Computed values

- Mg₂ZnSi (space group Amm2), (010) face, 11.7 Å slab: WC work function φ 3.64 eV
- TiHfTaSe6 (space group Cm), sheet, 2 layers: optB88-vdW work function φ 5.26 eV
- Ti₃TaW₄ (space group Cmm2), (100) face, 7.9 Å slab: HISS work function φ 3.78 eV
- Au₂Ag₈In (space group C2/m), (001) face, 18.7 Å slab: r2SCAN work function φ 4.26 eV
- Ru₄Rh (space group P3̄m1), (101̄1) face, 9.3 Å slab: r2SCAN work function φ 4.68 eV
- V₅Cr₃ (space group P4/mmm), (110) face, 4.1 Å slab: HSE06 work function φ 4.75 eV
- Ti3Sn (space group Cmcm), (010) surface, 15.6 Å film: r2SCAN work function φ 4.01 eV
- Ti₃Zn₂Ga (space group P4/mmm), (110) face, 7.9 Å slab: PBEsol work function φ 4.06 eV
- Rh₆CuAl₅ (space group Cmmm), (010) face, 18.8 Å slab: HSE06 work function φ 4.78 eV
- YRhGe (space group Pnma), (110) face, 7.2 Å slab: r2SCAN work function φ 3.66 eV
- NiAgIn2 (space group Imm2), (100) surface, 8.8 Å film: r2SCAN work function φ 4.05 eV
- BaNi₃P₂ (space group C2/m), (100) face, 6.6 Å slab: MS-B86bl work function φ 2.21 eV
- Ni4AgS8 (space group F-43m), (001) surface, 9.6 Å film: PBEsol work function φ 5.48 eV
- Hf6CuTe2, (10-10) film, about 13 Å thick (on the ordered crystal's own axes), with Sn for the outermost Hf: HSE06 work function φ 4.38 eV
- Pd₄Cu₃In₂ (space group C2/m), (010) face, 4.0 Å slab: r2SCAN work function φ 4.70 eV
- CoPd₄Al₅ (space group P4/mmm), (110) face, 6.3 Å slab: r2SCAN (remark: doubtful) work function φ 4.82 eV
- Fe₆SiGe₂ (space group P6̄2m), (101̄0) face, 22.3 Å slab: BEEF-vdW work function φ 4.79 eV
- Sc3RhAl3Sn2, (10-10) film, about 12 Å thick (on the ordered crystal's own axes): r2SCAN work function φ 3.73 eV
- Pt₂CuGa (space group I4/mmm), (100) face, 9.9 Å slab: MS-PBEl work function φ 4.88 eV
- Pt₄Pd₃ (space group Immm), (100) face, 4.1 Å slab: HSE06 work function φ 4.84 eV
- Mg2Ga (space group R32), (10-10) surface, 6.2 Å film: PBEsol work function φ 3.57 eV
- Y₂ScAu₂ (space group P4/mbm), (100) face, 11.9 Å slab: BLYP work function φ 2.36 eV
- Ta₅W₄Ru (space group P4/mmm), (110) face, 4.5 Å slab: r2SCAN+SOC work function φ 4.64 eV
- PdS (space group P6₃/mmc), (112̄0) face, 10.8 Å slab: r2SCAN work function φ 5.20 eV